DFT-r2SCAN predicts that ScTaFe2 (P4/mmm, #123) has a plasma frequency of 3.39 eV, a rms Fermi velocity of 4.65 ×10⁵ m/s, a resistivity times mean free path of 21.3 ×10⁻¹⁶ Ω m², a lowest plasma frequency of 2.58 eV, a highest plasma frequency of 3.73 eV and a resistivity times mean free path along best axis of 17.1 ×10⁻¹⁶ Ω m².